PBEsol+DMFT predicts that Pt_Fe (next to 4 Al and 4 Fe) in Fe3Al [Fm-3m] (4.17% Pt) has a maximum long-time d-shell magnetic moment in the paramagnetic phase of 2.359 Bohr magnetons and a largest instantaneous d-shell magnetic moment of 2.638 Bohr magnetons.

PBEsol+DMFT predicts that Cl_S (site 2 of 3) in V2S3 [P-1] (1 in 18) has a maximum long-time d-shell magnetic moment in the paramagnetic phase of 2.148 Bohr magnetons and a largest instantaneous d-shell magnetic moment of 2.533 Bohr magnetons.

PBEsol+DMFT gives Ir_Co in L21 TiCo2Al (1 in 16) a maximum long-time d-shell magnetic moment in the paramagnetic phase of 0.406 Bohr magnetons and a largest instantaneous d-shell magnetic moment of 1.583 Bohr magnetons.

PBEsol+DMFT predicts that ZrPdSb [Pnma] has a maximum long-time d-shell magnetic moment in the paramagnetic phase of 0.000 Bohr magnetons, a largest instantaneous d-shell magnetic moment of 0.705 Bohr magnetons and a quasiparticle mass renormalization of 1.005.

PBEsol+DMFT gives Vac_Mn (q = 0) in Na2MnNiO4 [P2/m] (32-atom cell) a maximum long-time d-shell magnetic moment in the paramagnetic phase of 2.933 Bohr magnetons and a largest instantaneous d-shell magnetic moment of 3.130 Bohr magnetons.

PBEsol+DMFT predicts that Mn substituting for Ni (site 2 of 5) in Ni12Sn3Sb [P4/mmm] (8.33% Mn) has a maximum long-time d-shell magnetic moment in the paramagnetic phase of 2.946 Bohr magnetons and a largest instantaneous d-shell magnetic moment of 3.236 Bohr magnetons.

PBEsol+DMFT gives CuCo6Pd [Amm2] a maximum long-time d-shell magnetic moment in the paramagnetic phase of 1.076 Bohr magnetons, a largest instantaneous d-shell magnetic moment of 1.691 Bohr magnetons and a quasiparticle mass renormalization of 2.905.

PBEsol+DMFT predicts that the (100) surface of TiPtAuCu [I-4m2] (9.7 Å film) has a maximum long-time d-shell magnetic moment in the paramagnetic phase of 0.275 Bohr magnetons, a largest instantaneous d-shell magnetic moment of 1.624 Bohr magnetons and a quasiparticle mass renormalization of 1.166.

PBEsol+DMFT predicts that NbWPtAl3 [R3m] has a maximum long-time d-shell magnetic moment in the paramagnetic phase of 0.008 Bohr magnetons, a largest instantaneous d-shell magnetic moment of 1.727 Bohr magnetons and a quasiparticle mass renormalization of 1.038.

PBEsol+DMFT predicts that Fe_Si in D03 Mn3Si (1 in 8) has a maximum long-time d-shell magnetic moment in the paramagnetic phase of 2.449 Bohr magnetons and a largest instantaneous d-shell magnetic moment of 2.861 Bohr magnetons.

PBEsol+DMFT predicts that the (100) surface of perovskite RbCuF3 [I4/mcm] (8.8 Å film) has a maximum long-time d-shell magnetic moment in the paramagnetic phase of 0.959 Bohr magnetons and a largest instantaneous d-shell magnetic moment of 0.983 Bohr magnetons.

PBEsol+DMFT gives FeVO4 [I-4m2] a maximum long-time d-shell magnetic moment in the paramagnetic phase of 4.553 Bohr magnetons and a largest instantaneous d-shell magnetic moment of 4.598 Bohr magnetons.